Calculated properties

Task: estimate the ωB97M-V//r2SCAN+rVV10 result for the reaction AsH3(g) + CH3* → AsH2* + CH4(g) (exchange with a surface group; the molecule's H atom bonds to the surface group's C atom, and the rest of the molecule stays on the surface) at a surface In atom on otherwise clean InAs(110) (a neighbouring As bears H, 1.57 nm² cell) (remark: not checked against measurements).
Answer: E_ads before reaction (negative = bound) -0.68 eV, reaction energy ΔE, separated reactants → separated products -1.10 eV, energy of reaction from isolated reactants to adsorbed products, before any product desorbs -1.38 eV and energy of desorption of the gaseous product 0.29 eV

Q: What does DFT (r2SCAN) give for an O atom (bonded to 3 In and 1 Zn; 3.67 Å from the defect) at an O vacancy holding one H (charge +1; as H on metal; the missing O was bonded to 3 In; nearest metals In at 1.9 Å, In at 2.0 Å, In at 2.1 Å, Zn at 3.5 Å and In at 3.5 Å) in amorphous In-Zn oxide (In:Zn = 5:1) (remark: not checked against measurements; a learned potential made the glass; without the cell's charged background, about 0.2 eV higher per unit of positive charge; with the core hole its sign may differ)?
A: The initial-state O 1s core-level binding energy shift relative to the O average in the defect-free film is -0.14 eV and the initial-state O 1s core-level binding energy shift relative to the same atom in the defect-free structure is -0.21 eV.

Q: What does ωB97M-V/SMD//B3LYP-D4 give for the aqueous reaction H2O2 + Al(OH)2(AsH2)(H2O) → H2O + Al(OH)2(OAsH2)(H2O) (undissociated molecules at 1 mol/L in pure water, no explicit solvent) (remark: checked against only a few measurements)?
A: The ΔG at 25 °C is -395.7 kJ mol⁻¹ and the ΔE_rxn (electronic) is -407.7 kJ mol⁻¹.

Q: What does DFT (PBEsol) give for rock-salt MgO with 2 Al for Mg and 1 Mg vacancy in 16 formula units (lowest arrangement found, stress-free, space group I4/mmm, pseudocubic axes a ≤ b ≤ c) (remark: the same calculation in r2SCAN+rVV10 missed its lab check)?
A: The soft-mode frequency (E ∥ a) is 134 1/cm, the soft-mode frequency ωs in the b direction is 291 1/cm, the soft phonon frequency for polarization along c is 291 1/cm, the soft-mode fraction of the ionic dielectric constant along a is 0.77, the soft-mode fraction of the ionic dielectric tensor component ε_ion,bb is 0.10 and the fraction of the c-axis ionic permittivity due to the soft mode is 0.10.

Task: estimate the harmonic transition-state theory on optB88-vdW//rev-vdW-DF2 result for dissociation of adsorbed Si3H8 into SiH3SiHSiH3* and H* on the Ru/Si-terminated (110) surface of CsCl-type RuSi at an extra Si precoverage of 14.4 nm⁻² (0.97 nm² surface supercell) (remark: the same calculation in rev-vdW-DF2 missed its lab check on clean surfaces' barriers; the surface itself rearranges).
Answer: log10(kf/s⁻¹) at 200 °C 5.8, log10(kf/s⁻¹) at 300 °C 6.9, log10(kf/s⁻¹) at 400 °C 7.6, lg(k_rev/s⁻¹) at 300 °C, site-normalised, unit coverages 1.5 and log10 of the reaction probability per incident gas molecule at 300 °C -4.5

Q: What does G0W0@ωB97X-D3(BJ)//ωB97X-D3(BJ) give for gaseous PdOF (name: fluorooxopalladium) (remark: not checked against measurements)?
A: The binding energy of the occupied level numbered 13 from the HOMO, degenerate sets counted once is 31.5 eV and the binding energy of the occupied level numbered 14 from the HOMO, degenerate sets counted once is 34.2 eV.

Q: What does HSE06 on r2SCAN geometries give for an O atom (bonded to 4 Zn; 3.26 Å from the defect) at an O vacancy (charge 0; the missing O was bonded to 1 In and 3 Zn; nearest metals Zn at 1.3 Å, Zn at 1.5 Å, Zn at 2.1 Å, In at 2.6 Å and In at 3.4 Å) in a-InZnO (In:Zn = 1:5) (remark: such values missed their lab check; a learned potential made the glass; includes a lasting rearrangement of the glass; the sign means little, as η is near 1)?
A: The ¹⁷O NMR quadrupolar coupling parameter C_Q is -1.94 MHz.

Task: estimate the transition-state theory on HSE06-D3(BJ)//r2SCAN+rVV10 result for the reaction O-Cu(hfac)* + N2H4 → O-Cu(NHNH2)* + Hhfac (co-reactant's ligand exchange; following O-H* + Cu(hfac)2 → O-Cu(hfac)* + Hhfac; the grafted Cu is bonded to one O of the surface) on silanol-terminated SiO2(101) in the α-cristobalite structure, αOH = 4.9 OH/nm² (single silanols only) (surface cell area 1.63 nm²) (remark: r2SCAN+rVV10 missed its lab check on barriers; the products lie above the transition state).
Answer: log10 of the reaction rate per free site in s⁻¹ from the gas at 1 Torr and 400 °C -0.6, log k (base 10, s⁻¹) referenced to the adsorbed state, T = 100 °C -9.3, log k (base 10, s⁻¹) referenced to the adsorbed state, T = 200 °C -4.5, log k (base 10, s⁻¹) referenced to the adsorbed state, T = 300 °C -1.4 and log k (base 10, s⁻¹) referenced to the adsorbed state, T = 400 °C 0.8

Q: What does hybrid DFT (HSE06) give for a C-for-Al substitution in alpha-Al2O3 [#167] (total spin moment of 0 μB in the +1 charge state and 1 μB in the 0 charge state) (remark: such energies were too low in their lab check)?
A: The photon energy of vertical emission on electron capture at charge +1, if radiative is 1.54 eV, the vertical absorption energy for exciting an electron from the defect at charge 0 to the conduction band is 5.51 eV, the classical (Franck-Condon) emission energy for radiative hole capture at charge 0 is 2.60 eV and the vertical excitation energy from the VBM to the defect level, initial charge state +1 is 6.58 eV.

Q: What does HSE06 ΔSCF give for an O atom (bonded to 3 Hf at 2.08 to 2.27 Å; 2.4 Å from the defect's centre; 4.4 Å into the amorphous HfO2 from the interface) at an O vacancy (charge +2; 5.1 Å into the amorphous HfO2 from the interface) in a stack of bilayer of a-HfO2 on top of a-Al2O3 (remark: atoms' shifts narrowly missed their lab check; one small model of the interface; includes a wider rearrangement of the stack)?
A: The O 1s chemical shift relative to the same atom in the absence of the defect is 0.43 eV.

Task: estimate the hybrid DFT (HSE06) result for Os on Ti's site in tetragonal SrTiO3 [I4/mcm] (net spin 2 μB at charge 0 and 1 μB at charge -1) (remark: depends on the cell's size; may include a distortion of the host itself).
Answer: generalized coordinate change ΔQ, charge states 0/-1 1.47 amu^½ Å and max. atomic displacement, 0/-1 0.08 angstrom

Q: What does LDA + Landauer transport give for Mo-for-Ni substitution at the (101) twin boundary of MnP-structure NiSi (0.99 solutes per nm² of boundary) (remark: the same calculation in r2SCAN missed its lab check on pure metals' clean boundaries; a lower structure may exist; what a magnetic solute adds depends strongly on the functional; the functionals differ on the solute's moment; may not be converged; its magnetic state is unsure)?
A: The specific resistance, ↑ spin channel only is 3.40 fΩ m² and the spin-down specific resistance is 3.40 fΩ m².

Task: estimate the rev-vdW-DF2 result for the reaction Zr(CH3C(CH2)CH3)F3* → ZrF3* + CH3C(CH2)CH3* on Al-terminated D023-ZrAl3(110).
Answer: dTS(Zr-C), breaking bond 3.66 angstrom, magnitude of the TS imaginary frequency with the slab atoms held fixed 145 1/cm, net charge on the adsorbate at the saddle point (Bader partitioning) -1.62 e and ΔE_ZPE‡ for the forward reaction -0.03 eV

Q: What does DFT (r2SCAN) give for Ti substituting for Si at the coincidence interface of tetragonal MoSi2(110) with Ti-terminated TiN(111) (on the most open Si position, 1 solute per 0.71 nm², 4:9 surface-cell ratio, 0.1° in-plane rotation, TiN under 0.9% and 0.6% strain) (remark: not checked against measurements; an idealized interface, with no sites tried inside the TiN)?
A: The ΔE_seg from a substitutional site in bulk MoSi2 (negative = attractive) is -0.52 eV.

Q: What does DFT (r2SCAN) give for an O atom (bonded to 4 Zn; 3.54 Å from the defect) at an O vacancy with one H 2.5 Å away (charge -1; as H on metal; the missing O was bonded to 1 In and 3 Zn; the metals nearest to the vacant site are Zn at 1.5 Å, Zn at 1.7 Å, In at 2.1 Å, Zn at 2.1 Å and Zn at 3.1 Å) in a-InZnO (In:Zn = 1:3) (remark: not checked against measurements; a learned potential made the glass; it may ionize in a larger cell; metals trap two of the electrons, and in HSE06 such forms are almost never as stable as charge +1; without the cell's charged background, about 0.2 eV higher per unit of positive charge; with the core hole its sign may differ)?
A: The initial-state O 1s core-level binding energy shift relative to the O average in the defect-free film is -0.13 eV and the initial-state O 1s core-level binding energy shift relative to the same atom in the defect-free structure is -0.16 eV.

Task: estimate the DD-RSH-CAM result for a Sc-for-Mg substitution in Al2MgO4 spinel [#227] (remark: this method missed its lab check on levels).
Answer: E_ZPL (hole capture, initial charge 0) 8.19 eV, reorganization energy for hole capture by the q = 0 defect 1.38 eV, average phonon energy for hole capture in charge state 0 89 meV, S (Huang–Rhys, lower bound) for h⁺ capture at q = 0 15.5, classical barrier for nonradiative hole capture in charge state 0 8.43 eV and free-to-bound emission peak (radiative hole capture, initial q = 0) 6.82 eV

Q: What does DFT (r2SCAN) give for an In atom (bonded to 5 O and 1 H; to 5 O without the defect; 2.01 Å from the defect) at interstitial H (charge -1; as H on metal; nearest metals Zn at 1.6 Å, In at 2.0 Å, Zn at 2.7 Å, Zn at 2.8 Å and Zn at 3.1 Å) in amorphous In-Ga-Zn oxide (In:Ga:Zn = 4:2:3) (remark: such values missed their lab check, which had only other elements; a learned potential made the glass; usually not the lowest form at this charge; includes a lasting rearrangement of the glass)?
A: The ¹¹⁵In quadrupolar coupling constant C_Q is -125 MHz and the quadrupole asymmetry parameter η is 0.27.

Task: estimate the ωB97M-V/C-PCM//B3LYP-D4 result for the aqueous cleavage of the Si-O bond of SiF3-OSiF3 (a cluster model of SiO2) by water (3 further explicit waters, in pure water, associative path) (remark: this method missed its lab check).
Answer: Gibbs free energy of the product complex relative to the separated reactants at 25 °C 2.2 kJ mol⁻¹

Task: estimate the RPBE on r2SCAN geometries result for Fe on Ni's site at the antiphase boundary on (110) in NiAl [Pm-3m] (with a shift of 1/2[1-11], after sliding sideways from the ideal structure) (remark: not checked against measurements).
Answer: segregation energy on the site near the fault that is lowest in r2SCAN but not in this method, negative if bound 0.000 eV

Task: estimate the ωB97X-D3(BJ) result for the gas-phase Zn(C2H5)2 + NH2 → Zn(CH3CH)(C2H5) + NH3 abstraction transition state (doublet pathway).
Answer: modulus of the imaginary frequency ω‡ 1541 1/cm, total Hirshfeld charge of the reactant 1 fragment 0.09 e and excess of spin-up over spin-down electrons on the first reactant's atoms 0.44

Task: estimate the HSE06 on r2SCAN geometries result for an O atom (bonded to 1 In, 1 Ga and 1 Zn; 2.32 Å from the defect) at interstitial H (charge +1; as a hydroxyl; nearest metals Zn at 2.5 Å, Zn at 2.6 Å, Ga at 3.3 Å, Zn at 3.4 Å and In at 3.4 Å) in low-density a-InGaZnO4 (ρ = 5.24 g/cm³) (remark: such values missed their lab check; a learned potential made the glass; includes a lasting rearrangement of the glass).
Answer: ¹⁷O NMR quadrupolar coupling parameter C_Q 2.36 MHz

Q: What does ωB97M-V/SMD//B3LYP-D4 give for the aqueous cleavage of the Si-N bond of Si(NH2)F2-NHSiH3 (a cluster model of silicon nitride) by the HO2⁻ anion with its O-O bond intact (microsolvated by 3 extra waters, 1 mol/L etchant, associative route) (remark: this method missed its lab check)?
A: The Gibbs free energy of the third intermediate (adduct) relative to the separated reactants at 25 °C is -45.3 kJ mol⁻¹, the relative Gibbs energy of TS4 (hydrogen transfer, 25 °C, separated reactants taken as zero) is -23.8 kJ mol⁻¹, the ΔG(INT4) vs. separated reactants (adduct, 25 °C) is -35.9 kJ mol⁻¹, the free energy of TS5 (Si-N bond breaking) at 25 °C with respect to the separated reactants is -10.2 kJ mol⁻¹ and the Gibbs free energy of the product complex relative to the separated reactants at 25 °C is -49.9 kJ mol⁻¹.

Q: What does one-shot HSE06 on r2SCAN+rVV10 orbitals and geometries give for a Pca2_1 HfO2 (010) slab in vacuum (6 cation layers) (polar axis c, 2×1 cell, bare, 1 Si for Hf per 53 Å² cell, dopants in the middle layers) (remark: not checked against measurements; the k-mesh can miss a band edge)?
A: The IE at the face with the higher vacuum level in the undoped film is 8.95 eV, the IP (face with the lower vacuum level prior to doping) is 8.87 eV, the electron affinity at the face with the higher pre-doping vacuum level is 3.49 eV, the EA on the side with the lower vacuum level before dopant incorporation is 3.40 eV and the calculated bandgap energy (counting any surface states) is 5.47 eV.

Task: estimate the r2SCAN+rVV10 result for the band of the umbrella of CH3 bonded to Al and Ir (one mode per cell) at the reacting site before the step Cl* + AlMe2* → AlMe2Cl (earlier: AlMe2Cl monomer dissociates at its bond to Cl) on clean Ir(111) (1.0 nm² supercell) (remark: not checked against measurements).
Answer: out-of-plane IR intensity per cell 0.3 km/mol

Task: estimate the harmonic transition-state theory on r2SCAN+rVV10//rev-vdW-DF2 result for the surface dissociation step CH3CCH* + * → CH3CC* + H* on Si/Ti-terminated Ti5Si3(0001) (remark: the same calculation in rev-vdW-DF2 missed its lab check on barriers; run without spin, with rev-vdW-DF2's change with spin added; the program warned about an electronic state).
Answer: log10(kf/s⁻¹) at 200 °C 2.1, log10(kf/s⁻¹) at 300 °C 4.3, log10(kf/s⁻¹) at 400 °C 5.7, lg(k_rev/s⁻¹) at 300 °C, site-normalised, unit coverages -2.2 and log10 of the reaction probability per incident gas molecule at 300 °C 0.0

Q: What does HSE06 on r2SCAN geometries give for an O atom (bonded to 4 In; 3.78 Å from the defect) at interstitial H (charge -1; as a hydroxyl; nearest metals In at 2.3 Å, In at 2.6 Å, In at 2.7 Å, In at 2.9 Å and In at 3.0 Å) in a-In2O3 (remark: such values missed their lab check; a learned potential made the glass; metals trap two of the electrons, and in HSE06 such forms are almost never as stable as charge +1; includes a lasting rearrangement of the glass)?
A: The ¹⁷O NMR quadrupolar coupling parameter C_Q is 4.22 MHz.

Q: What does RPBE//r2SCAN+rVV10 give for the reaction O-H* + Hf(MeCp)2Me(OMe) → O-Hf(MeCp)2Me* + MeOH (first ligand exchange) on hydroxylated m-HfO2(-111), OH_t = 2.3 nm⁻² and OH_br = 2.3 nm⁻² (t = terminal, br = bridging) (surface cell area 1.31 nm²) (remark: r2SCAN+rVV10 missed its lab check on barriers; a lower path may exist)?
A: The Ea, largest rise from a local minimum to a saddle point is 0.46 eV, the TS energy vs. separated reactants is 1.80 eV and the reverse activation energy, taken as the largest rise from a minimum to a saddle point is 0.42 eV.

Task: estimate the ωB97M-V//ωB97X-D3(BJ) result for the gas-phase protolysis Sc(OH)2Cl + H2O → Sc(OH)3 + HCl (remark: this method missed its lab check on transition metals' reaction enthalpies; a structure keeps a stray imaginary mode).
Answer: molar reaction enthalpy ΔrH at T = 298 K 47.3 kJ mol⁻¹, reaction Gibbs free energy (T = 100 °C, p = 1 bar) 49.3 kJ mol⁻¹, reaction Gibbs free energy (T = 200 °C, p = 1 bar) 49.7 kJ mol⁻¹, reaction Gibbs free energy (T = 300 °C, p = 1 bar) 49.9 kJ mol⁻¹ and reaction Gibbs free energy (T = 400 °C, p = 1 bar) 49.9 kJ mol⁻¹

Task: estimate the r2SCAN+rVV10 on rescaled PBEsol geometries result for the B step (close-packed, with a triangular microfacet) on the N-ended (111) surface of TiN [Fm-3m] (unreconstructed, one layer high) (remark: not checked against measurements; a single point with large forces left, so relaxing it would change the energy; run without spin, though a magnetic state lies lower; may include a rearrangement that the flat terrace's cell can't make; the unreconstructed terrace may be unstable against steps; fitted to a few narrow terraces).
Answer: step interaction parameter A (E_int/L = A/w² for step length L and terrace width w) 4076 meV Å

Task: estimate the result of a collision-limit estimate on CCSD(T)//PBE0-D3(BJ) for the gas-phase reaction [InMeCl2]2 → 2 InMeCl2 (remark: not checked against measurements).
Answer: log10(k∞,max/s⁻¹) at 200 °C 4.7, log10(k∞,max/s⁻¹) at 300 °C 7.2 and log10(k∞,max/s⁻¹) at 400 °C 9.0

Q: What does DFT (r2SCAN) give for a complex of a Ti-for-Si substitution and a P-for-Si substitution in 4H-SiC [#186] (charge-state-specific ground-state geometry) (remark: not checked against measurements)?
A: The lowest eigenvalue of the elastic dipole tensor in charge state +1, with the Fermi level at the VBM (positive for lattice expansion) is -2.8 eV, the middle eigenvalue of the elastic dipole tensor, charge state +1, EF at the valence band maximum (positive for lattice expansion) is 5.7 eV and the largest principal value of the elastic dipole tensor in charge state +1 with the Fermi level at the VBM (positive for lattice expansion) is 8.9 eV.

Q: What does transition-state theory with Eckart tunneling on r2SCAN-D4//ωB97X-D3(BJ) give for the gas-phase ligand exchange TiH2F2 + SiH4 → TiH3F + SiH3F (remark: not checked against measurements)?
A: The log10 k_HPL at 100 °C (k in cm³/molecule/s) is -25.9, the log10 k_HPL at 200 °C (k in cm³/molecule/s) is -22.7, the log10 k_HPL at 300 °C (k in cm³/molecule/s) is -20.8 and the log10 k_HPL at 400 °C (k in cm³/molecule/s) is -19.5.